According to DFT (r2SCAN), LiRh2Sn in F-43m has a volume per atom of 15.0 Å³/atom.
According to DFT (r2SCAN), Th2In in I4/mcm has a volume per atom of 30.8 Å³/atom.